{"compound": "rhombohedral WTaC", "space_group": "R3m, #160", "method": "PBEsol", "ΘD (elastic) [K]": 350.6}